Calculated properties

Task: estimate the DFT (r2SCAN) result for Zr3AlO in Pm-3m.
Answer: density ρ 6.02 g cm⁻³, E_coh per atom 5.97 eV/atom and density of states at the Fermi level 1.005 per eV per atom

Task: estimate the DFT (r2SCAN) result for the (001) surface plane of Ta5CN4 in Amm2.
Answer: surface energy per unit area 3.08 J/m²